formula & space group & case & measured & functional & remark & result \\
\hline
MgZnTe2 & I-42d & interstitial H & - & r2SCAN+rVV10 & - & E$_b$ of one added H atom -1.84 eV; lattice volume expansion due to a single hydrogen interstitial 2.0 Å^3; change in total magnetization of the cell upon insertion of one H atom 1 μ_B \\
orthorhombic Mo$_2$NbTe$_5$I & No. 59 & - & - & DFT-r2SCAN & - & cell volume per atom 27.7 Å3/atom \\
monoclinic Ti$_3$CaO$_5$ & No. 11 & - & - & r2SCAN+U & - & D$_{calc}$ 4.39 g cm⁻³; energy relative to competing phases 47 meV per atom \\
MgZnSnO4 & I-42d & - & - & DFT-r2SCAN & - & total magnetic moment per atom 0.00 μB/atom \\
Zn3Ga4Ge3N10 & P21 & - & - & DFT-HSE06 & - & cell volume per atom 11.3 Å3/atom \\
CsLa12Zn6Ge5AsO13 & P21/m & - & - & DFT-r2SCAN & - & G-modulus 46 GPa; Young's modulus 117 GPa \\
tetragonal BeNaAsO$_4$ & No. 82 & - & - & DFT-r2SCAN & - & bulk modulus B 65 GPa \\
Zr13N15 & P-1 & interstitial He & - & DFT-r2SCAN & - & E$_b$ of one added He atom -0.64 eV; lattice volume expansion due to a single helium interstitial 1.6 Å^3; change in total magnetization of the cell upon insertion of one He atom 0.00 μ_B \\
Tl2Sc6Sb3Te6 & P-31m & - & - & DFT-r2SCAN & - & G-modulus 20 GPa; Young's modulus 51 GPa \\
CaCdO2 & R-3m & - & - & the study of doping limits (r2SCAN, against HSE06's band edges) & - & E$_{pin}$(p-type) − E$_{VBM}$ 0.40 eV; n-type Fermi-level limit below E$_C$ -0.12 eV \\
orthorhombic C (carbon) & No. 71 & - & density = 2.25 g/cm³ (3D-polymerized body-centred orthorhombic, phase C, polycrystal, quenched from 13 GPa, 670 K, direct density measurement); C (diamond, Fd-3m): cohesive energy = 7.36 eV per atom (bulk 3D crystal) & r2SCAN+rVV10 & - & D$_{calc}$ 1.95 g cm⁻³; energy relative to competing phases 426 meV per atom; atomization energy per atom 7.28 eV per atom \\
cubic Ir$_4$Cu$_3$O$_{12}$ & No. 204 & - & - & DFT-r2SCAN & the magnetic order is undecided & total magnetic moment per atom 0.27 μB/atom \\